Calculated properties

r²SCAN predicts that Sr2TiPbO6 [R-3] (remark: without LO-TO splitting) has a top optical phonon of 744 cm-1.

HSE06+D3(BJ) predicts that C26H8I2F14N2O4 [P-1] (remark: without LO-TO splitting) has a top optical phonon of 3224 cm-1.

SevenNet-l3i5 (machine-learned potential) gives ScPd6Bi [P4/mmm] (remark: without LO-TO splitting) a top optical phonon of 213 cm-1.

PET-OMat-S (machine-learned potential) predicts that MoZrNbN2 [R3m] (remark: without LO-TO splitting) has a top optical phonon of 530 cm-1.

PBEsol predicts that Sr3NbN3 [Cmcm] (remark: without LO-TO splitting) has a top optical phonon of 744 cm-1.

MACE-MPA-0 (machine-learned potential) gives Mg2Au2AsSb [P3m1] (remark: without LO-TO splitting) a top optical phonon of 178 cm-1.

PET-OMat-S (machine-learned potential) predicts that MnCu4Hg5 [P4/mmm] (remark: without LO-TO splitting) has a top optical phonon of 161 cm-1.

PET-MAD-S 1.6 (machine-learned potential) predicts that Zr8Pt [I4/mmm] (remark: without LO-TO splitting) has a top optical phonon of 185 cm-1.

PET-OMAD-S+D3(BJ) (machine-learned potential) gives Sc3GaSb4Se4Te8 [Pm] (remark: without LO-TO splitting) a top optical phonon of 255 cm-1.

PET-OMAD-S (machine-learned potential) predicts that BeCu2TiSe4 [I-42m] (remark: without LO-TO splitting) has a top optical phonon of 445 cm-1.

HSE06 predicts that Nb7Mo [I4/mmm] (remark: without LO-TO splitting) has a top optical phonon of 230 cm-1.

PET-OMAD-S (machine-learned potential) predicts that Hg4SnSe2Te3 [Imm2] (remark: without LO-TO splitting) has a top optical phonon of 143 cm-1.